{"compound": "θ-CuAl2 (101)[010] STGB containing Mo substituted for Al", "system": "solute coverage 4.34 atoms/nm²", "method": "DFT-r2SCAN", "remark": "a lower structure of the clean boundary exists; the solute changed the boundary's structure", "nearest-neighbor Mo-Al distance (shortest) [Å]": 2.58, "nearest-neighbor Mo-Cu distance (shortest) [Å]": 2.87, "GB expansion along the plane normal, referenced to the clean GB [Å]": -0.07}